DFT results

formula  symmetry  case  theory  result  experiment
ZnGa2GeN4  I-42m  -  Boltzmann equation in r²SCAN  share of the lattice thermal conductivity that is tunnelling between modes at 300 K by the Boltzmann equation in r2SCAN 0.22 %; ratio of the best direction's lattice thermal conductivity to the worst's at 300 K by the Boltzmann equation in r2SCAN 1.05; lattice thermal conductivity in r2SCAN at 300 K in the worst direction 85.0 W/(m K); mean width of the phonons, as a share of their frequency, at 300 K by the Boltzmann equation in r2SCAN 0.39 %; mean lattice thermal conductivity at 300 K by the Boltzmann equation in r2SCAN 86.00 W/(m K)  -
Au2HfIn  Fm-3m  (331) face  DFT-r2SCAN  work function 4.61 eV  -
Mg2TiN2  P-3m1  -  r²SCAN+rVV10  bulk modulus 130 GPa  -
KMgP  P4/nmm  -  a thermal average over PBEsol's bands (fitted to HSE06's)  electrons' conductivity mass on HSE06's bands 0.235 mₑ  -
WC-type VN  -  (11-21) face  DFT-r2SCAN  work function 3.27 eV  VN (Fm-3m): work function = 3.56 eV
Y3GeSe2  Immm  -  DFT-r2SCAN  volume 24.6 Å³ per atom  -
Zn2TiON2  Cmc2_1  -  DFT-HSE06  calculated band gap 3.69 eV  -
LaCu2In2  P4/nmm  -  r²SCAN+rVV10  volume 21.2 Å³ per atom  -
arsenopyrite-type RuSbS  -  -  r²SCAN+rVV10  magnetic moment 0.00 μB per atom  -
W2Co3P  P63/mmc  -  Meep, on r²SCAN  wire grid's extinction ratio at 365 nm 41.6 dB; wire grid's transmittance at 365 nm 63 %  -
Sm2Dy3Ge4  P2_1/c  -  DFT-r2SCAN  plasma energy in r2SCAN 1.93 eV; resistivity at 300 K of a square wire 8 nm wide in r2SCAN 141.2 μΩ cm; phonon-limited resistivity at 77 K by Ziman's formula in r2SCAN 35.72 μΩ cm; Drude lifetime of the electrons at 300 K in r2SCAN 7.3 fs; rise of the phonon-limited resistivity with temperature at 300 K in r2SCAN 0.347 % per K; ratio of the highest to the lowest resistivity by direction 3.21  -
pyrochlore Lu2Mn2O7  -  -  DFT-r2SCAN  volume 10.7 Å³ per atom  -
HoFeB  P4/nmm  -  r²SCAN+rVV10  density 8.37 g/cm³; energy above competing phases 28 meV/atom; states at Fermi level 0.55 per eV per atom  -
Ni3Sn4  C2/m  -  Eliashberg theory (on r²SCAN's linear response, with PBEsol's spin-orbit correction)  Sommerfeld coefficient γ in r2SCAN, with any correction for spin-orbit coupling 7.90 mJ/(mol K²); superconducting temperature by anisotropic Eliashberg theory in r2SCAN, with any correction for spin-orbit coupling 0.0 K; electron-phonon coupling λ 0.27; superconducting temperature by isotropic Eliashberg theory 0.0 K; product of λ and the phonons' mean square energy in r2SCAN, with any correction for spin-orbit coupling 72 meV²; logarithmic mean energy of the phonons that couple in r2SCAN, with any correction for spin-orbit coupling 14.3 meV  -
Fe5Co  P-3m1  -  DFT-r2SCAN  density 8.11 g/cm³; energy above competing phases 12 meV/atom; cohesive energy 4.75 eV/atom; states at Fermi level 0.64 per eV per atom  -
Sr4Cd3Si5  P-6m2  (10-14) face  DFT-r2SCAN  surface energy 0.78 J/m²  -
Hg4TeSe2S  I-42m  -  DFT-r2SCAN  volume 30.2 Å³ per atom  -
Ca2ZrTiGe2O10  P-1  temperature: 300, mass of: Ti, mass: 91.2  Boltzmann equation in r²SCAN, with Ti's mass set to 91.2  mean lattice thermal conductivity at 300 K by the Boltzmann equation in r2SCAN, with one element's mass changed 3.24 W/(m K); lattice thermal conductivity in its best direction at 300 K by the Boltzmann equation in r2SCAN, with one element's mass changed 3.70 W/(m K); lattice thermal conductivity in its worst direction at 300 K by the Boltzmann equation in r2SCAN, with one element's mass changed 2.63 W/(m K); ratio of the best direction's lattice thermal conductivity to the worst's at 300 K by the Boltzmann equation in r2SCAN, with one element's mass changed 1.40; mean lattice thermal conductivity with one isotope of each element at 300 K by the Boltzmann equation in r2SCAN, with one element's mass changed 3.25 W/(m K); mean width of the phonons, as a share of their frequency, at 300 K by the Boltzmann equation in r2SCAN, with one element's mass changed 3.22 %  -
SiSe  Pnma  -  derived from AMSET without the carriers' screening of phonons (r²SCAN's bands fitted to HSE06's, with spin-orbit coupling), and from the phonons' Boltzmann equation (r²SCAN+D4)  peak figure of merit with electrons at 300 K for the calculated lattice 0.151  -
Sc4BiS2  Cmcm  -  the Boltzmann equation for a metal (r²SCAN, scaled by Ziman's formula, with PBEsol's spin-orbit correction)  phonon-limited resistivity at 77 K by Ziman's formula 12.07 μΩ cm  -
CsAgSn3  I4mm  -  r²SCAN+rVV10  bulk modulus 40 GPa  -
MgCd4O5  P-6m2  -  DFT-r2SCAN  density 6.29 g/cm³; energy above competing phases 111 meV/atom; cohesive energy 3.50 eV/atom; states at Fermi level 0.04 per eV per atom  -
C49 HfSi2  Cmcm  -  DFT-r2SCAN  bulk modulus 136 GPa  -
MnCd  Pm-3m  -  DFT-r2SCAN  formation energy 0.07 eV per atom  -
Li2Si2O5  Pbcn  -  DFT-HSE06  calculated least direct gap 7.39 eV; density 2.49 g/cm³; energy above competing phases 7 meV/atom  Li2Si2O5 (phase not stated): density = 2.45 g/cm³ (single crystal)
Th2N2S  P-3m1  -  r²SCAN's bands fitted to HSE06's (with spin-orbit coupling)  band gap of the bands used, in HSE06 with spin-orbit coupling 2.32 eV  -
PbGeO3  R-3  (10-11) face  DFT-r2SCAN  ionization energy 6.03 eV  -
BaMgO2  P3_121  -  PBE0  magnetic moment 0.00 μB per atom  -
Sr3NiIrO6  R-3c  (11-20) surface  DFT-r2SCAN  ionization energy 2.25 eV  -
Mg2P2Se6  R-3  -  r²SCAN+rVV10  magnetic moment 0.00 μB per atom  -
NaLiZnSe2  P3m1  -  DFT-r2SCAN  shear modulus 22 GPa; Young's modulus 55.2 GPa  -
Na2NbF7  C2/c  (10-1) face  DFT-r2SCAN  surface energy 0.25 J/m²  -